DFT results

Task: estimate the r²SCAN+rVV10 result for the reaction Al-O + HF → Al-F + H-O of one molecule with one Al-O bond in Al$_2$O$_3$ in non-crystalline form (at a typical 1.74 Å bond making Al–O–Al angles of 114° and 116°, target Al bonded to 4 O, leaving O to 3 Al) (remark: this method missed its lab check on reaction energies; a learned potential made the glass; other bonds change too; the search is unsure in glasses with a metal; the molecule splits at another bond first; the attacked bond doesn't fully break).
Answer: reaction energy ΔE referenced to the isolated molecule and the bare glass, negative if favorable 0.34 eV

Task: estimate the rev-vdW-DF2//r²SCAN+rVV10 result for the reaction BuSH → SBu* + H* (by S-H scission; BuSH = butanethiol) on a-MoO$_3$ with 4.1 OH/nm² (Mo native oxide model) (simulation cell cross-section 1.46 nm²) (remark: not checked against measurements; one patch of a glass that a learned potential made).
Answer: reaction energy to the adsorbed products, relative to the separated reactants 0.08 eV

Task: estimate the r²SCAN+rVV10 result for the reaction CH3* + H* → CH4(g) (recombinative desorption) at the two atoms of one dimer (Si-CH3 and Si-H) on otherwise uncovered silicon (001) surface with 2×1 periodicity (periodic surface cell, 2.36 nm²) (remark: not checked against measurements).
Answer: ΔE$_{rxn}$ (separated products) 1.89 eV

Q: What does RPBE//rev-vdW-DF2 give for the loss of one H atom from adsorbed CH$_3$CH(CH$_3$)NH$_2$ to the Al/Ni-terminated NiAl(110) surface, leaving CH$_3$CH(CH$_3$)NH* and H* (remark: not checked against measurements)?
A: The ΔE$_r$ (each adsorbed species calculated separately) is 0.41 eV.

Task: estimate the optB88-vdW//rev-vdW-DF2 result for the reaction cod* + O* → cyclo[CCH2CH2CHCHCH2CH2CH]* + OH* on Ir(211) (cod: 1,5-cyclooctadiene) (remark: not checked against measurements).
Answer: ΔE$_r$ (each adsorbed species calculated separately) 0.00 eV

Q: What does rev-vdW-DF2//r²SCAN+rVV10 give for the reaction Si(OH)(OtBu)3 → C12H27O4Si* + H* (by O-H scission; Si(OH)(OtBu)3 = tris(tert-butoxy)(hydroxy)silane) on Ru (0001), bare (simulation cell cross-section 1.01 nm²) (remark: not checked against measurements)?
A: The energy of the adsorbed products relative to the separated reactants, with surface annealing is -2.23 eV.

Task: estimate the rev-vdW-DF2 result for Rh(CH$_2$CHCH$_2$)(CO)$_2$* → Rh(CH$_2$CHCH$_2$)(CO)* + CO* on Si-terminated RhSi(011) (MnP type, lattice parameters b < a < c) (remark: this method puts whole depositions too far uphill).
Answer: ΔE$_r$ (each adsorbed species calculated separately) -0.21 eV

Task: estimate the rev-vdW-DF2 result for dissociation of adsorbed C$_2$H$_6$ into 2 adsorbed CH$_3$ on the Si-terminated NiSi$_2$(111) surface (remark: not checked against measurements).
Answer: ΔE$_r$ (each adsorbed species calculated separately) -1.00 eV

Q: What does optB88-vdW//r²SCAN+rVV10 give for the reaction N-H* + MoCl5 → N-MoCl4* + HCl at a full inhibitor layer of butanoic acid (bound by nPrCOOH + NH2* → C4H7O2* + NH3; 4.3 per nm²) on amorphous Si$_3$N$_4$ with surface densities of 4.3 NH$_2$ and 4.3 NH per nm² (simulation cell cross-section 1.16 nm²) (remark: not checked against measurements; its edge-sharing tetrahedra may be unusually reactive; one patch of a glass that a learned potential made; the separated products may be too high; the slab has a lower form)?
A: The energy of the separated products relative to the separated reactants is -0.18 eV.

Task: estimate the RPBE//rev-vdW-DF2 result for the reaction CCHCHCCC* → CCHCHC* + C2* on Al/Ir-terminated IrAl(110) (remark: not checked against measurements).
Answer: ΔE$_r$ (each adsorbed species calculated separately) 0.26 eV

Q: What does rev-vdW-DF2//r²SCAN+rVV10 give for the reaction Ru(tmm)(CO)3 → Ru(tmm)(CO)2* + CO (Ru(tmm)(CO)3 = tricarbonyl(trimethylenemethane)ruthenium) at a full inhibitor layer of pivalic acid (bound by tBuCOOH + OH* → C5H9O2* + H2O; 0.7 per nm²) on methylated amorphous SiO$_2$ with 2.8 Si-CH$_3$/nm² and 1.4 OH/nm² (model of SiOCH) (simulation cell cross-section 1.45 nm²) (remark: not checked against measurements; one patch of a glass that a learned potential made; the slab may have a lower form)?
A: The energy of the separated products relative to the separated reactants is 1.46 eV.

Task: estimate the PBE0-D3(BJ) on r²SCAN+rVV10 geometries result for the reaction Si-O + H2 → Si-H + H-O of one molecule with one Si-O bond in a-SiO$_2$ (1 OH per 6 Si, Si$_{36}$O$_{75}$H$_6$ supercell) (attack on the Si of an SiO4 unit at one 1.63 Å bond chosen for a low saddle point, leaving O shared by 2 Si with a bridging angle of 138°) (remark: the same calculation in r2SCAN+rVV10 missed its lab check on reaction energies; the glass is a bond-switching model).
Answer: reaction energy ΔE referenced to the isolated molecule and the bare glass, negative if favorable 0.72 eV

Task: estimate the RPBE//rev-vdW-DF2 result for the reaction Mo(CH2CHCH2)(Cp)* → Mo(CH2CHCH2)* + (Cp)* on Mo(110) (remark: this method puts whole depositions too far uphill).
Answer: ΔE$_r$ (each adsorbed species calculated separately) 0.15 eV

Task: estimate the PBE0-D3(BJ) on r²SCAN+rVV10 geometries result for the reaction Si-O + NH3 → Si-NH2 + H-O of one molecule with one Si-O bond in Si$_2$N$_2$O in non-crystalline form (representative scissile bond of 1.61 Å, attacked Si center bearing 3 O and 1 N, departing O 2-fold coordinated by Si with a bond angle of 122°) (remark: the same calculation in r2SCAN+rVV10 missed its lab check on reaction energies; a learned potential made the glass; other bonds change too; the attacked bond doesn't fully break).
Answer: reaction energy ΔE referenced to the isolated molecule and the bare glass, negative if favorable 1.81 eV

Task: estimate the r²SCAN+rVV10//rev-vdW-DF2 result for the reaction AlHBr2* → AlHBr* + Br* on Al-terminated Al3Ta(110) (remark: this method puts whole depositions too far uphill).
Answer: ΔE$_r$ (each adsorbed species calculated separately) 0.62 eV

Task: estimate the optB88-vdW//rev-vdW-DF2 result for the reaction ring-C6* → chain-C6* on Ru/Si-terminated CsCl-type RuSi(110) (chain-C6: a chain of bare carbon atoms, ring-C6: a ring of bare carbon atoms) (remark: not checked against measurements; the surface itself rearranges).
Answer: ΔE$_r$ (each adsorbed species calculated separately) 0.30 eV